Calculated properties

Formula  System  Theory  Remark  Hirshfeld charge on the B atom [e]  Least positive Hirshfeld charge on one Cl atom [e]  Most positive Hirshfeld charge on one Cl atom [e]  Hirshfeld charge on the bis(trimethylsilyl)amido ligand [e]  Hirshfeld spin population on the B atom  Hirshfeld spin population on each Cl atom
gaseous BCl2(hmds)⁻  doublet, anion of: (bis(trimethylsilyl)amino)dichloroborane  ωB97X-D3(BJ)  the ion is at best metastable  -0.01  -0.25  -0.23  -0.51  0.55  0.10